Simulation summary

HSE06 predicts that the (1 0 0) surface plane of Rh$_{8}$Ru (No. 139) (4.0 Å slab) has a work function φ of 3.87 eV. BEEF-vdW predicts that the (110) surface of Sc4ZrRh (C2/m) (6.3 Å film) has a work function φ of 3.17 eV. BLYP predicts that the (1 0 1) surface plane of Al$_{3}$Rh$_{2}$Mn (No. 123) (11.2 Å slab) has a work function φ of 3.54 eV. LDA predicts that the (1 1 0) surface plane of AlCuPtTi (No. 216) (10.8 Å slab) has a work function φ of 4.57 eV. r²SCAN predicts that the (1 1 0) surface plane of Ga$_{2}$Co$_{3}$Fe (No. 123) (4.0 Å slab) has a work function φ of 4.69 eV. r²SCAN predicts that the (1 0 0) surface plane of ZnPtSr (No. 129) (10.8 Å slab) has a work function φ of 3.00 eV. r2SCAN+D3(BJ)-ATM predicts that the (11$\bar{2}$0) surface plane of Sc$_{2}$MgSe (No. 166) (5.4 Å slab) has a work function φ of 3.21 eV. HSE12s+SOC predicts that the (0 0 1) surface plane of RhLaSi (No. 198) (9.5 Å slab) has a work function φ of 3.15 eV.